Simulation summary

r2SCAN run on Fe2GeSi (space group P4/mmm) finished: bulk elastic modulus = 233 GPa
MACE-MPA-0 (machine-learned potential) run on As2 Mg2 Pd3 (space group C2/m) (remark: doubtful: it relaxed to a cell whose proportions differ from the given one's by over 8%) finished: bulk elastic modulus = 84 GPa
EAM (force field) run on Pd1 Ta2 (space group P4/nmm) finished: bulk elastic modulus = 176 GPa
EAM (force field) run on Ag9 Cu1 (space group Pmmm) finished: bulk elastic modulus = 107 GPa
PET-MAD-S 1.6 (machine-learned potential) run on Cs2 K2 P3 Sb1 Zn4 (space group Cm) finished: bulk elastic modulus = 36 GPa
PBEsol run on Co3 Cu2 Ni1 (space group Pm) finished: bulk elastic modulus = 208 GPa
PBEsol run on Ca1 Cu2 Mg2 (space group P-1) finished: bulk elastic modulus = 47 GPa
MACE-MPA-0 (machine-learned potential) run on Al3 B10 Mg2 (space group P6/mmm) finished: bulk elastic modulus = 225 GPa
HSE06 run on In3 Li2 Na1 Nb3 Rh3 (space group Imm2) finished: bulk elastic modulus = 147 GPa
PBEsol run on S1 Se7 Zr4 (space group R3m) finished: bulk elastic modulus = 39 GPa
Stillinger-Weber (force field) run on Cd3 S1 Se4 Zn2 (space group R3m) finished: bulk elastic modulus = 60 GPa
PBEsol run on Cu1 Ga3 Ir4 (space group I4/mmm) finished: bulk elastic modulus = 253 GPa
Stillinger-Weber (force field) run on Cd2 S1 Se4 Zn3 (space group C2) finished: bulk elastic modulus = 65 GPa
PBEsol run on Cl3 I2 In5 (space group C2/m) (remark: doubtful: it relaxed to a cell whose proportions differ from the given one's by over 8%) finished: bulk elastic modulus = 14 GPa
MACE-MPA-0 (machine-learned potential) run on Ac1 H1 O2 (space group P2_1/m) finished: bulk elastic modulus = 78 GPa
PET-OMat-S (machine-learned potential) run on Co6 Nb1 Ni6 Ta1 W2 (space group Imm2) finished: bulk elastic modulus = 237 GPa